Calculated properties

compound  symmetry  system  measured  theory  result
strontium zinc oxide (SrZn₃O₄)  #152  -  -  r2SCAN meta-GGA  net spin moment 0.00 μB per atom
nickel gallium antimonide (Ni₃Ga₂Sb₄)  #12  -  -  r2SCAN+rVV10  volume 18.6 Å3/atom
Sr₃Nb₂CS₄  #63  -  -  r2SCAN meta-GGA  net spin moment 0.00 μB per atom
Ta₃CN  #156  -  -  r2SCAN meta-GGA  net spin moment 0.00 μB per atom
sodium magnesium tantalum oxide (Na₃MgTaO₅)  #2  (12-2) facet  -  r2SCAN+rVV10  specific surface energy 1.16 J m⁻²
barium niobium cobalt arsenide (BaNb₂Co₂As₄)  #187  -  -  r2SCAN meta-GGA  volume 20.1 Å3/atom
copper indium telluride (Cu₅InTe₄)  #111  -  -  r2SCAN+rVV10  net spin moment 0.00 μB per atom
chromium sulfide (Cr₃S₄)  #141  -  Cr3S4 (brezinaite, C2/m): formation enthalpy = -599.2 kJ/mol (298.15 K)  r2SCAN+U  formation energy per atom -0.86 eV per atom